gaseous CHF3, name: trifluoromethane
functional: binary-encounter-Bethe (BEB) theory on G0W0 levels//ωB97X-D3(BJ)
remark: not checked against measurements
electron-impact total ionization cross section (TICS) at 20 eV: 0.521 Å²
electron-impact total ionization cross section (TICS) at 30 eV: 2.12 Å²
electron-impact total ionization cross section (TICS) at 50 eV: 4.03 Å²
electron-impact total ionization cross section (TICS) at 70 eV: 4.89 Å²
electron-impact total ionization cross section (TICS) at 100 eV: 5.33 Å²
electron-impact total ionization cross section (TICS) at 200 eV: 4.98 Å²